formula & symmetry & case & method & remark & energy of formation [eV] \\
\hline
trigonal Bi2PtSc6 & P31m & neutral Bi_i center, 27-atom cell, from the pure elements & optB86b-vdW & doubtful: it includes the strain energy of another functional's geometry & 0.99 \\
orthorhombic ZnPt3La4 & Pmm2 & neutral V_Pt center (site 3 of 3), 32-atom cell, from the pure elements & PBEsol & - & 2.70 \\
monoclinic SnGe8Si3 & Cm & neutral Ge_Si center (next to 3 Ge and 1 Si), 24-atom cell, from the pure elements & PET-OMat-S (machine-learned potential) & - & -0.04 \\
tetragonal Au3Mg4Ge & P4/mmm & neutral Ge_Mg center (next to 8 Au and 6 Mg), 32-atom cell, from the pure elements & PET-MAD-S 1.6 (machine-learned potential) & - & 1.57 \\
Al2Mg2S2Se3 & - & neutral Al_Mg center in a sheet, 36-atom cell, from the pure elements & r2SCAN & - & 2.33 \\
tetragonal ordered Ti2Ge0.5Si0.5 & P4/mcc & neutral V_Ti center, 24-atom cell, from the pure elements & HSE06 & doubtful: it includes the strain energy of another functional's geometry & 4.22 \\
orthorhombic Au6TiY & Pmm2 & neutral V_Au center (site 2 of 4), 32-atom cell, from the pure elements & HSE06 & doubtful: it includes the strain energy of another functional's geometry & 1.39 \\
hexagonal PdSrP & P-6m2 & neutral H_i center, 24-atom cell, from the pure elements & rSCAN & doubtful: it includes the strain energy of another functional's geometry & 0.16 \\
tetragonal PtIr3Y2Si4 & P-4m2 & neutral V_Ir center (4-fold site), 30-atom cell, from the pure elements & r²SCAN+D3(BJ) & - & 2.28 \\
orthorhombic ordered ScAs0.25Sb0.75 & Cmmm & neutral Sb_As center, 32-atom cell, from the pure elements & r2SCAN & - & 0.82 \\
HfCrCo & Amm2 & neutral Cr vacancy (next to 2 Co, 4 Cr and 6 Hf), 36-atom cell, from the pure elements & HSE06 & doubtful: it includes the strain energy of another functional's geometry & 1.73 \\
tetragonal SnNiRhLaSb & P4/nmm & neutral Rh_Sn center, 30-atom cell, from the pure elements & AM05 & doubtful: it includes the strain energy of another functional's geometry & 1.21 \\
Sn3Ge4 & Cm & neutral Ge-on-Sn antisite (site 1 of 6), 42-atom cell, Sn-rich & rev-vdW-DF2 & doubtful: it includes the strain energy of another functional's geometry & -0.30 \\
trigonal GaIn2PAs2 & P3m1 & neutral V_Ga center (next to 3 As and 1 P), 48-atom cell, from the pure elements & r2SCAN & - & 3.79 \\
monoclinic ordered Ge0.75Si0.25 & C2 & neutral Si_Ge center (site 5 of 5), 24-atom cell, Ge-rich & r2SCAN & - & -0.69 \\
monoclinic Sn3Ge7Si2 & C2 & neutral V_Ge center (site 6 of 6), 36-atom cell, from the pure elements & r²SCAN+SOC & doubtful: it includes the strain energy of another functional's geometry & 2.81 \\